{"compound": "a-InGaZnO4", "system": "Zn atom (neighbours O at 1.92, 1.98, 1.99 and 2.03 Å; H at 1.71 Å; nearest metal Zn at 2.92 Å; 1.71 Å from the defect) at interstitial H (charge 0; as H on metal; nearest metals Zn at 1.7 Å, In at 2.2 Å, Ga at 2.7 Å, Ga at 3.1 Å and Ga at 3.2 Å)", "method": "HSE06 on r2SCAN geometries", "remark": "a learned potential made the glass; the structure isn't a minimum in HSE06; this form is never the stable one in HSE06", "net s spin on the atom (in its PAW sphere) [electrons]": -0.016, "net p spin on the atom (in its PAW sphere) [electrons]": 0.001, "net d spin on the atom (in its PAW sphere) [electrons]": 0.091}